h-BN [P63/mmc], B on N's site next to Mg on B's site, at the measured lattice, charge +2, spin 1/2, about Cs symmetry / PBEsol on HSE06 geometries / net spin magnetization summed over all B sites 0.71 electrons / net spin magnetization summed over all Mg sites 0.07 electrons / net spin magnetization summed over all N sites 0.22 electrons
3C-CSi [F-43m], boron–boron complex (B_C–B_Si), S = 1/2 defect in 3C, Q = -1, ~C_3v / DD-PBE0 on HSE06 geometries / net spin magnetization summed over all B sites 0.58 electrons / net spin magnetization summed over all C sites 0.30 electrons / net spin magnetization summed over all Si sites 0.12 electrons
orthorhombic N2OSi2 [Cmc21], boron–oxygen complex (B_Si–O_N), spin-1/2 center with charge -1 and roughly C1 symmetry / DD-PBE0 on HSE06 geometries (remark: this charge is never the stable one) / net spin magnetization summed over all B sites 0.51 electrons / net spin magnetization summed over all N sites 0.17 electrons / net spin magnetization summed over all O sites 0.13 electrons / net spin magnetization summed over all Si sites 0.19 electrons